DFT results

With PBE, we obtain for Co3NiSi8 (C2/m) (-1% biaxial strain in the (001) plane) an average DOS within approximately ±0.4 eV of the Fermi level of 0.278 states/eV per atom, a total energy per atom referenced to zero strain of 2.033 meV atom⁻¹ and an average of the two in-plane principal stresses (tension taken as positive) of -2.443 GPa.

With r2SCAN+D3(BJ), we obtain for ordered PtSe<sub>1.75</sub>Te<sub>0.25</sub> (Cm) an average DOS within approximately ±0.4 eV of the Fermi level of 0.250 states/eV per atom.